Calculated properties

tetragonal ZrVCu2Ga4 (space group P4mm) by hybrid DFT (HSE06) => calculated energy gap 0.00 eV
orthorhombic SrPdNiAl5 (space group Imm2) by optPBE-vdW => calculated energy gap 0.00 eV
rhombohedral MgZr2N (space group R3m) by DFT-PBEsol => calculated energy gap 0.00 eV
Hf2Ni4ZnIn, (10-10) film, about 7 Å thick by DFT (r2SCAN) => calculated energy gap 0.00 eV
rhombohedral NaGdSe2 (space group R-3m) by DFT (r2SCAN) => calculated energy gap 1.94 eV
TaWC2, (11-20) film, about 7 Å thick, with Mo for the outermost Ta by HISS => calculated energy gap 0.00 eV
tetragonal URh2Ge2 (space group P4/nmm), (1 0 0)-oriented surface, 8.3 Å thick film by DFT (r2SCAN) (remark: not the ground state) => calculated energy gap 0.00 eV [measured: bulk URh2Ge2 (phase not stated): band gap 0 eV (a metal, no gap)]
monoclinic Ge8Se2TeS5 (space group Cm) by HLE16 => calculated energy gap 0.69 eV
Al3InO6 (space group C2/m) by hybrid DFT (HSE06) => calculated energy gap 3.02 eV
Cs2NaScH6, (110)-oriented slab, roughly 9 Å in thickness, outermost H sites occupied by Br by DFT-PBEsol => calculated energy gap 1.05 eV
hexagonal CaAgBi (space group P63mc) by HSEsol (remark: doubtful: the gap is so narrow that the bands may be crossed or inverted) => calculated energy gap 0.12 eV
Ni3Sb (space group I4/mmm), (100) surface, 3.7 Å film by hybrid DFT (HSE06) => calculated energy gap 0.00 eV